{"formula": "ordered GdMg0.5Hg0.5", "sg": "Fm-3m", "xc": "r²SCAN", "formation energy from the elements [eV atom⁻¹]": -0.29}
{"formula": "HfTe2Se3", "sg": "Cmcm", "xc": "r²SCAN", "formation energy from the elements [eV atom⁻¹]": -0.73}
{"formula": "KCuTiSe3", "sg": "Cmcm", "xc": "HSE06", "formation energy from the elements [eV atom⁻¹]": -1.09}
{"formula": "SrGeO3", "sg": "Cmcm", "xc": "HSE06", "formation energy from the elements [eV atom⁻¹]": -2.33}